Na7Al(CO3)2(HCO3)2F4 [P-1] | r2SCAN | zz component of the Al electric-field-gradient tensor in its principal axis system: -0.62 ×10²¹ V/m² | quadrupole asymmetry parameter for aluminum: 0.80 | unsigned quadrupole coupling constant (QCC) of Al: 2.18 MHz | max. NQR freq. (Al): 0.597 MHz | zz component of the H electric-field-gradient tensor in its principal axis system: 1.87 ×10²¹ V/m² | quadrupole asymmetry parameter for hydrogen: 0.22